Simulation summary

With GGA-PBEsol, we obtain for rhombohedral AlBNAs (#160) ((10-10)-plane biaxial strain: -2.25%) a mean atomic volume of 11.9 Å^3/atom.